Simulation summary

W2SeTe3 (P-6m2), Bi substituting for W (site 1 of 3), 1 in 12 | DFT (LDA) | theoretical E$_{gap}$ (HOMO-LUMO): 0.000 eV
Bi2Sb4S4Te5 (Cm), sheet, 1 layer | r2SCAN+rVV10 | conduction-band effective mass: 0.15 m0
In$_3$CuAg$_4$ (P3m1, No. 156), neutral vacant Cu site, pure-element reservoirs, 32-atom supercell | DFT (r2SCAN) (remark: doubtful: the cells may differ in a second way, such as a distortion that only some of them made, so their differences needn't come from the stated change) | E$_f$: 0.05 eV
IrGeSe, (001)-cut slab, roughly 14 angstroms thick, using the ordered phase's crystallographic axes, outermost selenium atoms replaced by sulfur | DFT (r2SCAN) | E$_{vac}$ − E$_F$: 4.78 eV
Sn$_3$Mg$_4$Ge$_3$O$_{16}$ (P3m1, No. 156), neutral vacant O site (next to 3 Ge and 1 Mg), simulation box of 26 atoms | SCAN | theoretical maximum gap around the Fermi energy: 2.603 eV | theoretical E$_{gap}$ (HOMO-LUMO): 2.603 eV
CdSbO$_3$ (R3, No. 146) | DFT (r2SCAN) | bulk modulus B$_0$: 122 GPa
In3Ga3S2Se4 (P3m1), neutral S vacancy (site 1 of 2), 36-atom cell | HSE06+D3(BJ) | theoretical maximum gap around the Fermi energy: 1.060 eV | theoretical E$_{gap}$ (HOMO-LUMO): 1.060 eV
Ti$_2$TaSi$_3$(100) surface (P2/m, No. 10), t$_{film}$ = 8.4 Å | DFT (PBEsol) | E$_{vac}$ − E$_F$: 3.69 eV
MgCd$_4$S$_3$TeSe (Cm, No. 8) | hybrid DFT (HSE06) | theoretical band gap E$_g$: 1.82 eV
GaRbP(010) surface (C2/m, No. 12), t$_{film}$ = 7.9 Å | SevenNet-l3i5 (machine-learned potential) | E$_{surf}$: 0.23 J/m2
L10 IrV(101) surface (P4/mmm, No. 123), t$_{film}$ = 8.7 Å | DFT (r2SCAN) | E$_{vac}$ − E$_F$: 4.52 eV
InCu$_2$Pd$_8$(100) surface (C2/m, No. 12), t$_{film}$ = 13.2 Å | r2SCAN+rVV10 | theoretical band gap E$_g$: 0.00 eV